{"compound": "GeAsTe3", "space_group": "P21/m", "system": "(001) surface, ending in 2 Te over 2 Ge", "method": "r²SCAN+rVV10", "workfunction [eV]": 5.13}
{"compound": "ZrMnSi (101)", "space_group": "Pnma, no. 62", "system": "top layer ZrSi, then Zr", "method": "DFT-r2SCAN", "surface formation energy [J/m2]": 2.20}
{"compound": "ThCr2Si2-type BaRu₂As₂ (101)", "system": "top layer a half-occupied layer of Ba, then Ru", "method": "DFT-r2SCAN", "workfunction [eV]": 2.86}
{"compound": "LaScGe (101)", "space_group": "I4/mmm, no. 139", "system": "top layer a half-occupied layer of Sc, then La", "method": "DFT-r2SCAN", "tensile surface stress τ averaged over in-plane directions [N/m]": 1.3}
{"compound": "Bi3Al5O12", "space_group": "Ia-3d", "system": "Cr on Al's site, site 24d at 0.38 0 0.25", "method": "r²SCAN with HSE06 band edges", "remark": "further charges may be stable", "0–0 transition energy for hole capture starting from charge state 0 [eV]": 2.53, "reorganization energy for hole capture by the q = 0 defect [eV]": 1.31, "average phonon energy ⟨ħω⟩ for hole trapping at a defect of charge 0 [meV]": 67, "lower limit of the Huang-Rhys parameter for hole capture at q = 0": 19.4, "classical barrier height E_b for nonradiative h⁺ capture at q = 0 [eV]": 0.28, "PL band maximum ħω_max for radiative capture of a VBM hole in charge state 0 [eV]": 1.22}
{"compound": "LaV3O9", "space_group": "P21/m", "system": "(010) surface, ending in O over V, from the bulk band edges", "method": "DFT-r2SCAN", "IP [eV]": 8.02}
{"compound": "CaFe₂P₂ (101)", "space_group": "I4/mmm, no. 139", "system": "top layer P, then Fe", "method": "DFT-r2SCAN", "workfunction [eV]": 4.74}
{"compound": "B₂O₃-II (100)", "system": "top layer O, then B, from the bulk band edges", "method": "DFT-HSE06", "electron affinity χ [eV]": -0.35}
{"compound": "wurtzite GaN", "space_group": "P63mc", "system": "Si on Ga's site next to interstitial F", "method": "DFT-HSE06", "remark": "shallow levels aren't counted", "lower limit of the stable charge-state range [e]": 0}
{"compound": "Mo8P5", "space_group": "Pm", "system": "(10-1) surface, ending in half a plane of P over Mo", "method": "DFT-r2SCAN", "workfunction [eV]": 4.44}
{"compound": "Tl₂Sn₂S₃ (201̄)", "space_group": "C2/c, no. 15", "system": "top layer TlSnS, then S, from the bulk band edges", "method": "r²SCAN+rVV10", "IP [eV]": 4.53}
{"compound": "HfO2", "system": "Ca migration by the interstitial mechanism, monoclinic, charge +2", "method": "DFT-HSE06", "remark": "this method missed its lab check", "migration energy barrier E_m within the (1̄ 0 2) plane [eV]": 2.31}